We ran PBE on ScVPt (space group F-43m) and found that its cell volume per atom is 20.3 A^3/atom.

We ran a learned potential, harmonic, on a structure that the potential relaxed and DFT didn't on Ca2PbMoO6 (space group Pc) and found that its frequency of the softest zone-centre optic mode with a machine-learning interatomic potential (negative when imaginary) is 52 cm^-1, its maximum phonon frequency at Γ from a machine-learned interatomic potential (no NAC) is 805 cm^-1, its MLIP-predicted frequency of the softest cell-doubling mode (negative for an unstable mode) is 39 cm^-1, its imaginary soft-mode frequency from an ML potential (most negative value, 0 if none) is 0 cm^-1, its maximum phonon frequency (machine-learning potential) is 834 cm^-1 and its mean phonon frequency ⟨ω⟩ (MLIP) is 321 cm^-1.

We ran the Bethe-Salpeter equation (on r2SCAN's bands) on Hf3GeO8 (space group I-42m) (gap: G0W0) and found that its lowest singlet exciton binding energy from the Bethe–Salpeter equation is 0.768 eV, its energy offset ΔE of the lowest optically bright exciton from the lowest singlet state is 199 meV, its energy of the first non-dark singlet exciton relative to the lowest singlet is 0.000 meV, its total oscillator strength per unit volume of the lowest-energy bright exciton is 1.29 per nm³, its oscillator strength of the first bright exciton along its strongest polarization direction is 3.9 per nm³ and its exciton singlet–triplet splitting is 44.9 meV.

We ran r2SCAN+rVV10 on Cs2NaRhF6 (space group Fm-3m) and found that its D_calc is 5.19 g/cc, its energy relative to the most stable decomposition products is -66 meV/atom and its atomization energy per atom is 4.08 eV/atom.

When AgBr (silver bromide) (space group Cmmm) is calculated with r2SCAN, the calculated min. direct gap is 2.46 eV. In the lab, AgBr (phase not stated) shows a smallest direct gap of 4.44 eV (4.2 K, exciton peak plus binding energy, optical absorption).

We ran r2SCAN on Rb2ScReO6 (space group Fm-3m) and found that its magnetic moment is 0.00 μB per atom.

When SbBO3 (space group P21) is calculated with rev-vdW-DF2, the magnetic moment is 0.00 μB per atom.

When SrPbLaF7 (space group Imm2) is calculated with r2SCAN, the cell volume per atom is 15.0 A^3/atom.